First-principles data

tetragonal Cu4Ni4Pt [I4/mmm], (110) slab, film thickness 10.7 Å / HSE06 (remark: doubtful: it includes the strain energy of another functional's geometry) / surface energy: 1.82 J/m2
monoclinic C3O2Zr6 [C2/m], (110) slab, film thickness 14.1 Å / PBEsol / surface energy: 2.68 J/m2
cubic Cu2GaZr [Fm-3m], (110) slab, film thickness 8.7 Å / rev-vdW-DF2 (remark: doubtful: it includes the strain energy of another functional's geometry) / surface energy: 1.73 J/m2
tetragonal CuRh2W [I4/mmm], (100) slab, film thickness 7.7 Å / PBEsol / surface energy: 2.96 J/m2
Ti3AlO [Cmcm], (110) surface, 8.7 Å film / HSE06 (remark: doubtful: it includes the strain energy of another functional's geometry) / surface energy: 2.21 J/m2
Rh2Zn4GeSi [P-6m2], (11-20) surface, 10.2 Å film / PET-OMat-S (machine-learned potential) (remark: doubtful: the cells may differ in a second way, such as a distortion that only some of them made, so their differences needn't come from the stated change) / surface energy: 1.14 J/m2
D8m pentavanadium trisilicide, (101) slab, film thickness 6.3 Å / r²SCAN / surface energy: 2.51 J/m2
tetragonal CoSc3Zn2 [P4/mmm], (110) slab, film thickness 4.5 Å / HSE06 (remark: doubtful: it includes the strain energy of another functional's geometry) / surface energy: 1.54 J/m2
tetragonal InP (indium(III) phosphide) [P42/mnm], (100) slab, film thickness 17.9 Å / PBEsol / surface energy: 0.45 J/m2; vs measured: InP (F-43m): surface energy = 0.86 J/m² ((110) face, fracture surface energy)
tetragonal CuPt2Ti [I4/mmm], (100) slab, film thickness 7.8 Å / r²SCAN / surface energy: 2.50 J/m2
SrCaZnAs2 [Cmc21], (110) surface, 8.2 Å film / r²SCAN / surface energy: 0.98 J/m2
trigonal RbSb2TlZn2 [P-3m1], (11-20) slab, film thickness 6.8 Å / PBEsol / surface energy: 0.44 J/m2
L12 Mn3Sb [Pm-3m], (111) surface, 6.5 Å film / HSE06 (remark: doubtful: it includes the strain energy of another functional's geometry) / surface energy: 1.23 J/m2
hexagonal MnN3Sr3 [P63/m], (0001) slab, film thickness 7.8 Å / PBEsol / surface energy: 0.67 J/m2
orthorhombic NiPTi [Pnma], (001) slab, film thickness 3.4 Å / SevenNet-l3i5 (machine-learned potential) / surface energy: 1.96 J/m2
tetragonal AgCa3Mg2 [P4/mmm], (110) slab, film thickness 7.9 Å / LDA (remark: doubtful: it includes the strain energy of another functional's geometry) / surface energy: 0.79 J/m2
hexagonal GeSb2Zr6 [P-62m], (10-10) slab, film thickness 6.5 Å / r²SCAN / surface energy: 1.57 J/m2
rhombohedral Co (cobalt) [R-3m], (0001) slab, film thickness 14.7 Å / PET-OMat-S (machine-learned potential) / surface energy: 2.20 J/m2; vs measured: Co (phase not stated): mean surface energy = 2.282 J/m² (high temperature, printed temperature unit doubtful)
rhombohedral IrF3 (iridium trifluoride) [R-3c], (11-20) slab, film thickness 12.4 Å / HSE06 / surface energy: 1.30 J/m2
orthorhombic La2Pd2Pt [Immm], (001) slab, film thickness 4.0 Å / PBEsol / surface energy: 1.58 J/m2
Ta2Nb5 [I4/mmm], (110) surface, 11.6 Å film / N12 (remark: doubtful: it includes the strain energy of another functional's geometry) / surface energy: 2.47 J/m2
monoclinic CaSe2O5 (calcium diselenite) [C2/c], (001) slab, film thickness 5.4 Å / PBEsol / surface energy: 0.21 J/m2
cubic Nb2VW [Fm-3m], (110) slab, film thickness 9.0 Å / HSE06 (remark: doubtful: it includes the strain energy of another functional's geometry) / surface energy: 2.62 J/m2
Mg3NiIn3Ge2 [P-62m], (10-10) surface, 6.3 Å film / PBEsol / surface energy: 0.74 J/m2
tetragonal AgCu5 [P4/mmm], (110) slab, film thickness 3.7 Å / MACE-MPA-0 (machine-learned potential) / surface energy: 1.20 J/m2
tetragonal Co2MoNi [I-4m2], (100) slab, film thickness 7.1 Å / r²SCAN / surface energy: 2.83 J/m2
tetragonal IrNi4 [I4/m], (101) slab, film thickness 9.0 Å / PBEsol / surface energy: 2.78 J/m2
monoclinic InNTi3 [C2/m], (100) slab, film thickness 17.7 Å / PBEsol / surface energy: 1.76 J/m2
trigonal Ga2InNi2 [P-3m1], (0001) slab, film thickness 9.7 Å / mBEEF (remark: doubtful: it includes the strain energy of another functional's geometry) / surface energy: 1.46 J/m2
hexagonal CGaMnTi [P63mc], (10-10) slab, film thickness 7.7 Å / PBEsol / surface energy: 2.66 J/m2
Pd6CuGa5 [P2/m], (001) surface, 18.4 Å film / HSE12s (remark: doubtful: it includes the strain energy of another functional's geometry) / surface energy: 1.01 J/m2
orthorhombic TaTi [Cmmm], (100) slab, film thickness 9.3 Å / r²SCAN (remark: doubtful: the cells may differ in a second way, such as a distortion that only some of them made, so their differences needn't come from the stated change) / surface energy: 2.21 J/m2